Computed values

BiTaO4 in P2/c | r2SCAN meta-GGA | crystallographic density Dx: 9.43 g/cc | crystal binding energy relative to isolated atoms: 6.00 eV/atom [measured: BiTaO4 (phase not stated): density = 9.149 g/cm³ (from XRD lattice parameters)]
(HF)(NF3) in Cmc21, orthorhombic | r²SCAN+D3 | crystallographic density Dx: 2.04 g/cc | ΔE vs. competing phases: 7 meV per atom